DFT results

At the r2SCAN level, TaNO [C2/m, no. 12] shows a total (electronic + ionic) dielectric constant of 34.4.
At the PET-OMAD-S (machine-learned potential) level, Cu3SbTe4 [I-42m, no. 121] shows a formation energy from the elements of 0.00 eV/atom.
At the r2SCAN level, TaP2 [Immm, no. 71] shows an electronic DOS in a window of about ±0.2 eV centered on the Fermi energy of 0.121 states/eV per atom, a polarization-averaged intraband plasma energy of 1.895 eV and an orientation-averaged ρλ product of 68.12 10⁻¹⁶ Ω m².
According to optB86b-vdW, HfSn2S5Se [Cm, no. 8] (remark: doubtful: it includes the strain energy of another functional's geometry) has a formation energy from the elements of -0.86 eV/atom.
According to r2SCAN+SOC, Co4ZrTaSi4 [Cmmm, no. 65] ((001) biaxial strain, ε = -1.6%) has an electronic DOS in a window of about ±0.2 eV centered on the Fermi energy of 0.406 states/eV per atom, an E(ε) − E(0) of 10.07 meV atom⁻¹ and a mean biaxial stress (tension positive) of -8.010 GPa.
According to PBEsol, Sr3Ga2SnSi [Imm2] (remark: without LO-TO splitting) has a highest-frequency Γ mode without LO–TO splitting of 274 cm⁻¹.
At the PET-OMat-S (machine-learned potential) level, Mn5Ge [Cmmm, no. 65] shows a V/N of 11.7 Å3/atom.
According to HSE06, SrGe2Te3 [P-3m1, no. 164] (at the lattice parameters of SrSn2Te3) has a calculated min. direct gap of 1.643 eV.